Compound & Symmetry & System & Theory & Remark & Surface energy [J/m2] & lab value \\
\hline
L11 CoPt(11-20) slab & - & 5.3 Å thick film & MEAM (force field) & - & 2.31 & - \\
Fe$_{6}$Mn(100) slab & C2/m & 10.1 Å thick film & PBEsol & doubtful: it includes the strain energy of another functional's geometry & 3.21 & - \\
IrPtGeSi & Pmn21 & (100) surface, 5.4 Å film & PBEsol & - & 1.89 & - \\
NbSi$_{4}$Ti(110) slab & F222 & 4.1 Å thick film & r2SCAN+SOC & doubtful: it includes the strain energy of another functional's geometry & 2.00 & - \\
Co$_{2}$Cu(001) slab & P2/m & 12.3 Å thick film & PET-OMat-S (machine-learned potential) & - & 1.67 & - \\
C54 TiGe2 & Fddd & (010) surface, 6.4 Å film & PET-OMat-S (machine-learned potential) & - & 1.22 & - \\
gamma-CuTi(100) slab & - & 9.2 Å thick film & WC & doubtful: it includes the strain energy of another functional's geometry & 2.27 & - \\
B2 MoTa(110) slab & - & 4.5 Å thick film & PET-OMAD-S (machine-learned potential) & - & 2.84 & - \\
ordered Ge$_{0.5}$Si$_{0.5}$O$_{2}$(100) slab & P-42$_{1}$m & 4.3 Å thick film & MACE-MPA-0 (machine-learned potential) & - & 0.88 & - \\
β-brass (CuZn) & Pm-3m & (110) face, 10.5 Å thick film & LDA & doubtful: it includes the strain energy of another functional's geometry & 1.93 & - \\
CoOPdSe(11-20) slab & R3m & 6.3 Å thick film & PBE & - & 0.54 & - \\
hcp Fe(0001) slab & P6$_{3}$/mmc & 5.8 Å thick film & LDA & doubtful & 3.60 & Fe (Im-3m): mean surface energy 1.95 J/m² (in ultra high vacuum or helium) \\
CdSi$_{3}$Sr(100) slab & I4mm & 9.3 Å thick film & revPBE+D3(BJ) & doubtful: it includes the strain energy of another functional's geometry & 0.92 & - \\
CdPb$_{3}$Te$_{4}$(11-20) slab & R-3m & 6.7 Å thick film & PBEsol & - & 0.43 & - \\
CdMg$_{2}$S$_{4}$Zn(11-20) slab & P3m1 & 4.0 Å thick film & PBE & - & 0.36 & - \\
NbWMo & Fmm2 & (010) surface, 9.0 Å film & PBEsol & - & 3.03 & - \\
Al$_{3}$As$_{2}$P(100) slab & I-4m2 & 5.9 Å thick film & LDA & - & 1.01 & - \\
Al$_{12}$W(001) slab & Im-3 & 11.3 Å thick film & LDA & doubtful: it includes the strain energy of another functional's geometry & 1.36 & - \\
HfO$_{4}$Sr$_{2}$(010) slab & Pbam & 15.5 Å thick film & PBE & - & 1.08 & - \\
Ni2GeSi & Pmm2 & (110) surface, 6.8 Å film & MACE-MPA-0 (machine-learned potential) & - & 0.83 & - \\
TaW(110) slab & Pm-3m & 6.9 Å thick film & r2SCAN & doubtful: it includes the strain energy of another functional's geometry & 3.16 & - \\
ordered Sc$_{0.5}$Al$_{0.5}$N(11-20) slab & R-3m & 9.1 Å thick film & PBEsol & - & 2.81 & - \\
AlGaPSb(11-20) slab & R3m & 8.2 Å thick film & PET-OMat-S (machine-learned potential) & - & 0.46 & - \\
LiZn(110) slab & Pm-3m & 8.6 Å thick film & PBE+D3(BJ) & doubtful: it includes the strain energy of another functional's geometry & 1.05 & - \\
GeSb(001) slab & Fm-3m & 8.6 Å thick film & MS2 & doubtful: it includes the strain energy of another functional's geometry & 0.46 & - \\
GeSiW(100) slab & I4mm & 6.5 Å thick film & PET-OMAD-S (machine-learned potential) & - & 2.47 & - \\
monoclinic Ga$_{2}$S$_{3}$(010) slab & - & 6.3 Å thick film & LDA & - & 0.58 & - \\
CuPt-ordered InGaSb2 & R3m & (11-20) surface, 8.9 Å film & LDA & doubtful: it includes the strain energy of another functional's geometry & 0.53 & - \\
Fe3CoPdNi & Amm2 & (010) surface, 5.3 Å film & LDA & - & 2.78 & - \\
Mo$_{2}$Ta$_{2}$W(010) slab & Cm & 4.5 Å thick film & PBE & - & 2.79 & - \\
rock-salt TiN & Fm-3m & (001) surface, 8.5 Å film & PW91 & doubtful: it includes the strain energy of another functional's geometry & 1.31 & - \\
Li$_{2}$N$_{2}$Sn(11-20) slab & P-3m1 & 9.8 Å thick film & r2SCAN & - & 1.59 & - \\